DFT results

| formula | symmetry | case | theory | hole mass (harmonic mean over directions) [m_e] |
|---|---|---|---|---|
| Bi$_3$NbO$_7$ | C222$_1$, #20 | under biaxial strain of +2.4% in the (010) plane | TM | 1.423 |